N₂U (Fm3̄m), (111) face, 9.0 Å thin film by HSE => ionization potential 6.01 eV
N₃WY (C2/c), (001) face, 11.6 Å thin film by r²SCAN => ionization potential 5.75 eV
NiRhTa₃V₃ (R3) by WC (remark: doubtful: it includes the strain energy of another functional's geometry) => energy of mixing from V6RhNi and Ta6RhNi in the Pm-3 structure 20.82 meV/atom
ordered PbSe₀.₁₂₅S₀.₆₂₅Te₀.₂₅ (Fmm2) by vdW-DF-cx => hole mass (harmonic mean over directions) 0.171 m_e